compound; space group; case; method; change in volume [%]
Sc3Si2N3O4; I-4m2; at 2.5 GPa; r²SCAN; -0.965
Ni4MgGe; P-6m2; at 15 GPa; GGA-PBEsol; -7.322
Mn2AsBr; P3m1; at 1 GPa; rVV10; -4.077
SiGe; P3m1; at 2 GPa; GGA-PBE; -2.493
HfWO5; I4mm; at 10 GPa; GGA-PBE; -8.011
KScTi2O6; I-42m; at 3 GPa; GGA-PBEsol; -1.514
Pb2Cd3ZnSe6; P4/mmm; at 1 GPa; r²SCAN; -1.625
Sn3SeTe2; P-3m1; at 4 GPa; GGA-PBEsol; -6.716
CuCdS2; P-4m2; at 4 GPa; GGA-PBE; -5.342
Zn2AsI; P-6m2; at 0.5 GPa; GGA-PBEsol; -0.895
WReO6; P4/mmm; at 9 GPa; GGA-PBE; -3.463
Mo2SeTe3; P3m1; at 1 GPa; rev-vdW-DF2; -2.368